Calculated properties

r²SCAN on r²SCAN+rVV10 geometries run on amorphous Al₂O₃ surface at a coverage of 7.2 OH per nm², C atom (bonded to 3 H and S) of intact adsorbed MeSO3H, surface coverage 0.90 nm⁻² (remark: one small patch, and a learned potential made the glass; the surface is metastable, as it has a lower form; at best metastable, as a reacted form is lower) finished: ground-state Bader charge of C = -0.20 e, Q_Bader of C (final state, incl. core-hole charge) = -1.20 e, adsorbate Bader electron gain in the core-hole state (overstates charge transfer) = 0.10
r²SCAN + T-matrix and Boltzmann transport run on beta-SiC, Li-on-Si substitution, charge state 0, 3 unpaired spins, defect concentration 1e20 cm⁻³ (remark: this method missed its lab check; leaves out scattering by the defect's spin or reorientation; may not be converged in the phonon mesh; the change in the bonds probably reaches beyond the atoms calculated) finished: phonon heat conductivity at a temperature of 200 K = 341 W/m·K, phonon heat conductivity at a temperature of 400 K = 183 W/m·K, phonon heat conductivity at a temperature of 600 K = 130 W/m·K
optB88-vdW//rev-vdW-DF2 run on Si₂H₆ adsorbed on I-precovered Mo(110) with 6.2 I atoms per nm², in-plane cell area 1.12 nm² (remark: the same calculation in rev-vdW-DF2 missed its lab check on clean surfaces; it may split as it lands) finished: adsorption energy E_ads (negative = bound) = -0.41 eV
r²SCAN run on ZrSi₂ (space group Cmcm, #63), interstitial Si (remark: not checked against measurements) finished: saddle-point volume minus initial-state volume for a jump along c = 3.6 Å³, Vineyard prefactor of the jump rate, c-axis hop = 7.9 THz, magnitude of the imaginary frequency at the saddle point along c = 4.5 THz